{"formula": "CuP2BiSe6", "sg": "R-3", "case": "sheet, 1 layer", "xc": "vdW-DF-cx", "hole effective mass (harmonic mean over directions) [m0]": 0.965}
{"formula": "Cl3 Co1", "sg": "C2/m", "xc": "HISS", "remark": "doubtful", "hole effective mass (harmonic mean over directions) [m0]": 1.202}
{"formula": "Ba2Ca2Bi2S", "sg": "Fmmm", "xc": "r²SCAN", "remark": "doubtful", "hole effective mass (harmonic mean over directions) [m0]": 0.246}
{"formula": "Cl1 O3 Sc1 Sr2", "sg": "P4/nmm", "xc": "GGA-PBEsol", "hole effective mass (harmonic mean over directions) [m0]": 1.689, "polycrystalline shear modulus in the Voigt-Reuss-Hill approximation [GPa]": 45.99, "isotropic Young's modulus in the Voigt–Reuss–Hill (VRH) scheme [GPa]": 116.0, "elastic constant C11 [GPa]": 157.8, "elastic constant C12 [GPa]": 70.54}